Task: estimate the r2SCAN result for an O atom (bonded to 1 In, 1 Ga and 1 Zn; 2.69 Å from the defect) at interstitial H (charge +1; as a hydroxyl; nearest metals In at 2.5 Å, In at 2.6 Å, In at 2.7 Å, Zn at 2.9 Å and Ga at 3.2 Å) in amorphous InGaZnO4 of low density (4.75 g/cm³) (remark: not checked against measurements; a learned potential made the glass; without the cell's charged background, about 0.2 eV higher per unit of positive charge; with the core hole its sign may differ).
Answer: O 1s binding energy shift in the initial-state approximation, relative to the O mean in the pristine film 0.77 eV and change in the atom's initial-state O 1s binding energy on introducing the defect 0.26 eV